optB88-vdW//rev-vdW-DF2 predicts that the reaction CH3C(O)CC(CH2)O* → CH3C(O)CC(CH)O* + H* on Mo(110) (remark: the same calculation in rev-vdW-DF2 missed its lab check) has an activation barrier relative to the adsorbed reactant of 0.99 eV.
r²SCAN+rVV10//rev-vdW-DF2 predicts that the elementary step c-[BBB]* → BBB* on Ru(101̄5) (remark: the same calculation in rev-vdW-DF2 missed its lab check) has an activation barrier relative to the adsorbed reactant of 0.28 eV.
rev-vdW-DF2 gives formation of cyclo[C(CHC)CCCHCH]* and H* from cyclo[C(CHC)CCHCHCH]* on the Rh(211) facet (remark: this method missed its lab check) an activation barrier relative to the adsorbed reactant of 0.68 eV.